DFT results

gas-phase reaction BiH2(hmds) → BiH + SiMe3(NHSiMe3), hmds: bis(trimethylsilyl)amido | ωB97M(2)//PBE0-D3(BJ) (remark: not checked against measurements; spin-orbit coupling is treated only roughly) | reaction enthalpy at 298 K -8.3 kJ mol⁻¹
the gas-phase reaction CH3CH2CH3 → C2H5 + CH3 | r²SCAN+rVV10//PBE0-D3(BJ) | reaction enthalpy at 298 K 336.6 kJ mol⁻¹
the gas-phase abstraction RuOF4 + SiCl3 → RuOF3 + SiCl3F | r²SCAN-D4//ωB97X-D3(BJ) (remark: the same calculation in ωB97M-V missed its lab check on transition metals' reaction enthalpies) | enthalpy of reaction at 298 K -300.9 kJ mol⁻¹
gas-phase reaction CoI2 → CoI + I | PBE0-D3(BJ) (remark: not checked against measurements; spin-orbit coupling is treated only roughly) | reaction enthalpy at 298 K 285.6 kJ mol⁻¹ | entropy change on reaction at a temperature of 298 K and a pressure of 1 bar 122 J/(mol K)
gas-phase reaction AlBr2I → AlBr2 + I | ωB97M(2)//PBE0-D3(BJ) (remark: not checked against measurements) | reaction enthalpy at 298 K 329.2 kJ mol⁻¹
the gas-phase reaction Sn(tBu)(NMe2)3 → SnH(tBu)(NMe2)2 + MeN=CH2 | ωB97M-V//PBE0-D3(BJ) (remark: not checked against measurements) | reaction enthalpy at 298 K 97.2 kJ mol⁻¹ | reaction Gibbs energy, ΔrG, at T = 298 K and p = 1 bar 44 kJ mol⁻¹ | reaction Gibbs energy, ΔrG, at T = 500 K and p = 1 bar 6 kJ mol⁻¹ | reaction Gibbs energy, ΔrG, at T = 700 K and p = 1 bar -32 kJ mol⁻¹
gas-phase reaction Hf(CH3)2Cp2 + Si(OH)(OSiH3)3 → Hf(CH3)Cp2(OH) + Si(CH3)(OSiH3)3, second reactant: a molecular model of a lone silanol; surface modeled: silica | PW6B95-D3(BJ)//ωB97X-D3(BJ) (remark: not checked against measurements) | enthalpy of reaction at 298 K -54.9 kJ mol⁻¹
gas-phase reaction cyclo[C(CH3)(SiH3)CHCHCHCH] → cyclo[CH(CH3)CHCHCHCH] + SiH2 | r²SCAN-D4//PBE0-D3(BJ) (remark: not checked against measurements) | reaction enthalpy at 298 K 263.8 kJ mol⁻¹
gas-phase reaction MoF6 + SiH4 → MoHF5 + SiH3F | CCSD(T)//PBE0-D3(BJ) (remark: not checked against measurements) | reaction enthalpy at 298 K -13.1 kJ mol⁻¹
gas-phase reaction AlMe2(iBu) → AlHMe2 + Me2C=CH2 | ωB97M-V//PBE0-D3(BJ) (remark: not checked against measurements) | reaction enthalpy at 298 K 104.4 kJ mol⁻¹ | reaction Gibbs energy, ΔrG, at T = 298 K and p = 1 bar 57 kJ mol⁻¹ | reaction Gibbs energy, ΔrG, at T = 500 K and p = 1 bar 23 kJ mol⁻¹ | reaction Gibbs energy, ΔrG, at T = 700 K and p = 1 bar -11 kJ mol⁻¹
gas-phase reaction La(NMe2)3 + NH3 → La(NH2)(NMe2)2 + HNMe2 | ωB97M-V//PBE0-D3(BJ) (remark: not checked against measurements) | reaction enthalpy at 298 K 0.3 kJ mol⁻¹ | reaction Gibbs energy, ΔrG, at T = 298 K and p = 1 bar -8 kJ mol⁻¹ | reaction Gibbs energy, ΔrG, at T = 500 K and p = 1 bar -15 kJ mol⁻¹ | reaction Gibbs energy, ΔrG, at T = 700 K and p = 1 bar -22 kJ mol⁻¹
gas-phase reaction SiH3OCH(CH3)2 → CH3CHCH2 + SiH3OH | RPBE//PBE0-D3(BJ) (remark: not checked against measurements) | reaction enthalpy at 298 K 29.2 kJ mol⁻¹